Simulation summary

Si$_2$ON$_2$ (space group C2/c) by HSE06 hybrid DFT → calculated minimum direct band gap 6.90 eV
Pt2InSb (space group Pmma) by r2SCAN meta-GGA → r2SCAN resistivity of a square wire of width 8 nm at 300 K 20.9 μΩ cm
Ca$_4$In$_3$Si (space group Im$\bar{3}$m) by r²SCAN, for the best-conducting or the mean polarisation → lowest plasmon resonance energy (max-conductivity or avg. polarization) 11.82 eV
β-HfNI by r²SCAN+D4 → static ε$_r$ 10.8
HgCdGeSe$_4$ (space group I$\bar{4}$) by r²SCAN+rVV10 → conduction-band density of states effective mass 0.12 m_e, smallest principal value of the conduction-band effective mass tensor 0.12 m_e, electron effective mass in the heaviest direction 0.15 m_e, energy separation to the next conduction band at the CBM 2.00 eV, m*$_{DOS}$,h 1.72 m_e, m$_h$* along the lightest direction 0.68 m_e
NaCaLaN$_2$ (space group P3m1) by r2SCAN meta-GGA → electronic part of the relative permittivity (ε$_{el}$) 6.38
YSc$_2$Se$_3$I$_3$ (space group Pmmn) by DD-r²SCANH with spin-orbit coupling → E$_g$^dir − E$_g$ (DD-r2SCANH) 0.08 eV
LiTaO$_2$ (space group R3m), temperature: 300 by r2SCAN meta-GGA → lattice contribution to the thermal conductivity at 300 K, maximized over direction (Boltzmann equation, r2SCAN functional) 37.01 W/m·K, lattice thermal conductivity along the least conductive direction at 300 K (BTE, r2SCAN) 7.85 W/m·K, κ$_L$,max/κ$_L$,min at 300 K (r2SCAN, BTE) 4.71, average LTC at 300 K excluding isotope scattering, from r2SCAN Boltzmann transport calculations 27.40 W/m·K, r2SCAN Boltzmann-equation mean phonon linewidth relative to frequency at 300 K 2.0 %, r2SCAN BTE coherent share of κ$_{lat}$ at 300 K 1 %
YThC$_2$ (space group R$\bar{3}$m) by r2SCAN meta-GGA → magnetic moment 0.23 Bohr magnetons per atom
AlB2-type ZrB$_2$ by r²SCAN, from the optical spectrum → Drude plasma frequency 4.53 eV
Zr(SeO$_3$)$_2$ (space group P2$_1$) by r²SCAN, of the electrons alone, at long wavelengths → refractive index 1.871, birefringence Δn 0.244
fcc LaH$_3$ by HSE06 hybrid DFT → cell volume per atom 10.7 Å^3/atom